crystal & system & method & remark & standard Gibbs energy change at 25 °C [kJ/mol] \\
\hline
aqueous conversion of [Ti(C6H4O2)2(OH)(H2O)]⁻ (distorted octahedral, singlet, ligand bound by 4 phenolic O) to [Ti(C6H4O2)2(OH)]⁻ (square pyramidal, singlet, ligand bound by 4 phenolic O) & balanced by liquid water; ligand, in any protonation state: catecholate & PBE0-D3(BJ)/SMD//B3LYP-D4 with no outer waters & not checked against measurements & -1.0 \\
aqueous conversion of [Mn(C2HO4)(H2O)4]⁺ (octahedral, sextet, ligand bound by 2 carboxyl O, protonated at carboxyl O) to [Mn(C2HO4)(H2O)5]⁺ (octahedral, sextet, ligand bound by 1 carboxyl O, protonated at carboxyl O) & balanced by liquid water; ligand, in any protonation state: oxalate & r²SCAN-D4/SMD//B3LYP-D4 with no outer waters & not checked against measurements & 1.9 \\
the aqueous conversion of [Ba(C2H4NO2)(H2O)8]⁺ (capped square antiprismatic, singlet, ligand bound by 1 carboxyl O) to [Ba(C2H4NO2)(H2O)7]⁺ (dodecahedral, singlet, ligand bound by 1 carboxyl O) & balanced by liquid water; ligand, in any protonation state: glycinate & PBE0-D3(BJ)/SMD//B3LYP-D4 with no outer waters & not checked against measurements & -2.7 \\
aqueous conversion of [MoO(C4H4O6)(OH)(H2O)2] (distorted octahedral, doublet, ligand bound by 1 alcohol O and 1 carboxyl O, protonated at alcohol O and carboxyl O) to [MoO(C4H4O6)(OH)(H2O)] (trigonal bipyramidal, doublet, ligand bound by 1 alcohol O and 1 carboxyl O, protonated at alcohol O and carboxyl O) & balanced by liquid water; ligand, in any protonation state: L-tartrate & LC-ωPBE-D3(BJ)/SMD//B3LYP-D4 with no outer waters & not checked against measurements & -17.7 \\